First-principles data

compound; space group; case; method; remark; result
C-type yttrium sesquioxide; -; substitutional Si on the Y site (Si_Y), charge 0, spin 1/2, on the Y site with 6 O at a mean 2.28 Å, about C1 symmetry, nucleus: O with 4 Y at 2.23 to 2.30 Å, 4.26 Å from the atom with the most spin, mean of 2 alike; r²SCAN on HSE06 geometries; "this charge is never the stable one; in a test radical the isotropic part was over 25% off the all-electron value"; "¹⁷O isotropic hyperfine coupling constant -19.3 MHz; ¹⁷O anisotropic hfi parameter (A∥ − a)/2 -3.64 MHz"
baddeleyite-type hafnium(IV) oxide; -; substitutional Hg on the Hf site (Hg_Hf), charge -1, spin 1/2, about C1 symmetry, nucleus: O with 3 Hf at 2.05 to 2.14 Å, 2.67 Å from the atom with the most spin; HSE06 hybrid DFT; -; "¹⁷O isotropic hyperfine coupling constant -4.07 MHz; ¹⁷O anisotropic hfi parameter (A∥ − a)/2 -4.76 MHz; CQ(¹⁷O) -0.59 MHz; EFG asymmetry (Vxx − Vyy)/Vzz 0.89; spin density integrated over the atom's Voronoi cell 0.027 electrons; s-orbital spin population in the atom's PAW sphere 0.001 electrons"
α-aluminum(III) oxide; R-3c, rhombohedral; O-Y pair (O_i–Y_Al), charge +2, spin 1, about C1 symmetry, nucleus: O with 4 Al at 1.87 to 1.99 Å, 2.48 Å from the atom with the most spin; DD-PBE0 on HSE06 geometries; -; "¹⁷O isotropic hyperfine coupling constant -5.06 MHz; ¹⁷O anisotropic hfi parameter (A∥ − a)/2 -4.98 MHz; CQ(¹⁷O) 1.80 MHz; spin density integrated over the atom's Voronoi cell 0.053 electrons"
α-quartz silicon(IV) oxide; P3221, trigonal; Sn-As pair (Sn_Si–As_Si), charge 0, spin 1/2, about C1 symmetry, nucleus: O with 1 Si at 1.63 Å and 1 As at 1.75 Å, 1.75 Å from the atom with the most spin; r²SCAN on HSE06 geometries; "this charge is never the stable one; in a test radical the isotropic part was over 25% off the all-electron value"; "¹⁷O isotropic hyperfine coupling constant -41.4 MHz; ¹⁷O anisotropic hfi parameter (A∥ − a)/2 -9.86 MHz"
HfZrO4 (hafnium zirconate); Pc, monoclinic; Al-Al pair (Al_Zr–Al_Hf), polar orthorhombic phase, Hf and Zr in alternate (001) planes, charge -1, spin 1/2, about C1 symmetry, nucleus: O with 1 Al at 1.99 Å, 1 Zr at 2.40 Å and 1 Hf at 2.42 Å, with the most spin; r²SCAN on HSE06 geometries; "this charge is never the stable one; in a test radical the isotropic part was over 25% off the all-electron value"; "¹⁷O isotropic hyperfine coupling constant -94.8 MHz; ¹⁷O anisotropic hfi parameter (A∥ − a)/2 -115 MHz"
MgO (magnesium monoxide); -; vacancy-Al pair (v_Mg–Al_Mg), charge +1, spin 1, about C2v symmetry, nucleus: O with 6 Mg at 2.08 to 2.16 Å, 2.93 Å from the atom with the most spin, mean of 4 alike; DD-PBE0 on HSE06 geometries; -; "¹⁷O isotropic hyperfine coupling constant -1.40 MHz; ¹⁷O anisotropic hfi parameter (A∥ − a)/2 -2.23 MHz; CQ(¹⁷O) -0.65 MHz; spin density integrated over the atom's Voronoi cell 0.023 electrons"
ZnO (zinc monoxide); -; substitutional Re on the Zn site (Re_Zn), charge +3, spin 1, about C3v symmetry, nucleus: O with 1 Re at 2.00 Å and 3 Zn at 2.09 Å, 2.0 Å from the atom with the most spin; HSE06 hybrid DFT; -; "¹⁷O isotropic hyperfine coupling constant -3.59 MHz; ¹⁷O anisotropic hfi parameter (A∥ − a)/2 5.36 MHz; CQ(¹⁷O) -2.67 MHz; EFG asymmetry (Vxx − Vyy)/Vzz 0.00; spin density integrated over the atom's Voronoi cell 0.122 electrons; s-orbital spin population in the atom's PAW sphere 0.001 electrons"
hafnon (hafnium(IV) silicate); -; substitutional Sn on the Hf site (Sn_Hf), charge +1, spin 1/2, about C1 symmetry, nucleus: O with 1 Si at 1.60 Å and 2 Hf at 2.11 to 2.26 Å, 2.63 Å from the atom with the most spin; r²SCAN on HSE06 geometries; in a test radical the isotropic part was over 25% off the all-electron value; "¹⁷O isotropic hyperfine coupling constant -3.16 MHz; ¹⁷O anisotropic hfi parameter (A∥ − a)/2 -6.55 MHz"
rutile titanium(IV) oxide; P42/mnm, tetragonal; substitutional Mn on the Ti site (Mn_Ti), charge -1, spin 2, about D2h symmetry, nucleus: O with 2 Ti at 1.89 to 1.98 Å and 1 Mn at 1.95 Å, 1.95 Å from the atom with the most spin, mean of 4 alike; DD-PBE0 on HSE06 geometries; -; "¹⁷O isotropic hyperfine coupling constant -1.17 MHz; ¹⁷O anisotropic hfi parameter (A∥ − a)/2 1.54 MHz; CQ(¹⁷O) -2.92 MHz; spin density integrated over the atom's Voronoi cell 0.010 electrons"
ZrSiO4 (zirconium(IV) silicate); I41/amd, tetragonal; vacancy-Al pair (v_O–Al_Si), charge +2, spin 1/2, about C1 symmetry, nucleus: O with 1 Si at 1.62 Å and 2 Zr at 2.14 to 2.28 Å, 2.61 Å from the atom with the most spin; DD-PBE0 on HSE06 geometries; -; "¹⁷O isotropic hyperfine coupling constant -10.6 MHz; ¹⁷O anisotropic hfi parameter (A∥ − a)/2 -5.42 MHz; CQ(¹⁷O) 2.69 MHz; spin density integrated over the atom's Voronoi cell 0.029 electrons"
hexagonal lanthanum sesquioxide; -; substitutional Sn on the La site (Sn_La), charge 0, spin 1/2, about C3v symmetry, nucleus: O with 5 La at 2.42 to 2.83 Å, 3.21 Å from the atom with the most spin, mean of 3 alike; PBEsol on HSE06 geometries; this charge is never the stable one; "¹⁷O isotropic hyperfine coupling constant -10.6 MHz; ¹⁷O anisotropic hfi parameter (A∥ − a)/2 -4.43 MHz; CQ(¹⁷O) 0.87 MHz; spin density integrated over the atom's Voronoi cell 0.039 electrons"
monoclinic zirconium(IV) oxide; P21/c, monoclinic; F-Ca pair (F_O–Ca_Zr), charge 0, spin 1/2, on the O site with 3 Zr at a mean 2.09 Å, about C1 symmetry, nucleus: O with 1 O at 2.13 Å and 4 Zr at 2.22 to 2.35 Å, 2.13 Å from the atom with the most spin; DD-PBE0 on HSE06 geometries; this charge is never the stable one; "¹⁷O isotropic hyperfine coupling constant -64.4 MHz; ¹⁷O anisotropic hfi parameter (A∥ − a)/2 -58.8 MHz; CQ(¹⁷O) -5.78 MHz; spin density integrated over the atom's Voronoi cell 0.362 electrons"
tetragonal germanium(IV) oxide; -; substitutional Co on the Ge site (Co_Ge), charge 0, spin 1/2, about D2h symmetry, nucleus: O with 3 Ge at 1.86 to 1.91 Å, 3.46 Å from the atom with the most spin, mean of 4 alike; HSE06 hybrid DFT; -; "¹⁷O isotropic hyperfine coupling constant 0.36 MHz; ¹⁷O anisotropic hfi parameter (A∥ − a)/2 0.27 MHz; CQ(¹⁷O) 7.92 MHz; EFG asymmetry (Vxx − Vyy)/Vzz 0.05; spin density integrated over the atom's Voronoi cell 0.000 electrons"
beta-Ga2O3; C2/m; Al on Ga's site next to Li on Ga's site, charge +1, spin 3/2, on the Ga site with 4 O at a mean 1.84 Å and the Ga site with 6 O at a mean 2.00 Å, about C1 symmetry, nucleus: O with 1 Al at 1.94 Å, 1 Li at 1.94 Å and 1 Ga at 2.05 Å, with the most spin; HSE06 hybrid DFT; the ground state is unsure; "¹⁷O isotropic hyperfine coupling constant -16.6 MHz; ¹⁷O anisotropic hfi parameter (A∥ − a)/2 -44.3 MHz; CQ(¹⁷O) -15.0 MHz; EFG asymmetry (Vxx − Vyy)/Vzz 0.19; spin density integrated over the atom's Voronoi cell 0.913 electrons; s-orbital spin population in the atom's PAW sphere 0.013 electrons"